Co$_2$Pt$_5$IrSi$_8$ in Cm
functional: PBEsol
cell volume per atom: 13.9 Å^3/atom

CoFe$_3$ in P4/mmm, +1.5% biaxial strain in the (001) plane
functional: MACE-MPA-0 (machine-learned potential)
cell volume per atom: 11.9 Å^3/atom